Simulation summary

Task: estimate the DFT-r2SCAN result for a (510) slab of TiOI2 (Cmc21) (remark: perhaps lowered by a distortion).
Answer: surface energy 0.01 J/m2

Q: What does r²SCAN+rVV10 give for the (100) surface of C3AsN3F8 (C2/c)?
A: The surface energy is 0.15 J/m2.

Task: estimate the DFT-r2SCAN result for Mg2Sr2ON2 (R-3m).
Answer: shear modulus 70 GPa and Young's modulus 171 GPa

Task: estimate the DFT-r2SCAN result for TcMnSi14N32 (P-1).
Answer: volume 7.5 Å³/atom

Task: estimate the DFT-r2SCAN result for ScHf3C4 (Pm-3m).
Answer: computed band gap 0.00 eV

Q: What does DFT-r2SCAN give for Tl2MoO4 (thallium(I) molybdate) (C2)?
A: The shear modulus is 10 GPa and the Young's modulus is 27 GPa.

Task: estimate the HSE06 with spin-orbit coupling result for Bi2BaS4 (R-3m).
Answer: computed band gap 1.03 eV

Task: estimate the DFT-r2SCAN result for SrAl4SnO14B4 (P-1).
Answer: volume 12.3 Å³/atom

Q: What does r²SCANh give for HgMgAgTlS4 (I-4)?
A: The computed least direct gap is 1.13 eV, the density is 5.57 g/cm³ and the energy above competing phases is 22 meV/atom.

Q: What does DFT-r2SCAN give for CoGe3As6 (P-31m) (no spin)?
A: The volume is 22.1 Å³/atom.

Task: estimate the DFT-r2SCAN result for LaZr2N3 (P63/mmc).
Answer: formation energy -1.81 eV/atom

Q: What does DFT-r2SCAN give for GaCrSiO5 (Pnnm)?
A: The shear modulus is 75 GPa and the Young's modulus is 195 GPa.

Task: estimate the r²SCAN+rVV10 result for ReLa2O4Cl2 (Cmmm).
Answer: magnetic moment 0.00 μB/atom

Task: estimate the DFT-r2SCAN result for ZnIr2Zr (C2/m).
Answer: formation energy -0.70 eV/atom

Q: What does r²SCAN+D4 give for Mo2CrNi3O12 (P-1)?
A: The magnetic moment is 0.00 μB/atom.

Q: What does DFT-r2SCAN give for CuY4Na3Se2S6 (Cm)?
A: The formation energy is -1.93 eV/atom.

Task: estimate the DFT-HSE06 result for SrPdS2O6 (P-1).
Answer: computed least direct gap 4.03 eV

Q: What does DFT-r2SCAN give for NbTi3B4 (Amm2)?
A: The magnetic moment is 0.00 μB/atom.

Task: estimate the DFT-r2SCAN result for LuLiK2H6 (Fm-3m).
Answer: density 2.97 g/cm³, energy above competing phases 99 meV/atom and cohesive energy 2.55 eV/atom

Task: estimate the r²SCAN+rVV10 result for Sn2SmO3Cl (P4/nmm).
Answer: volume 17.4 Å³/atom

Task: estimate the DFT-r2SCAN result for BaO3 (Aea2).
Answer: formation energy -1.47 eV/atom

Q: What does r²SCAN+rVV10 give for Al3SbP2 (P-421m)?
A: The magnetic moment is 0.00 μB/atom.

Q: What does r²SCAN+U give for orthorhombic tungsten(IV) oxide (Pnma)?
A: The computed band gap is 1.48 eV.

Task: estimate the DFT-r2SCAN result for V7TiMnAg7O8F32 (P1).
Answer: formation energy -2.55 eV/atom